compound, system, theory, remark, segregation energy from a substitutional site in bulk Ru (negative if bound) (most stable site) [eV]
Mn at the Σ7 (0001) twist grain boundary in hcp Ru, areal solute density 1/1.33 nm⁻², r²SCAN, this method missed its lab check, -0.33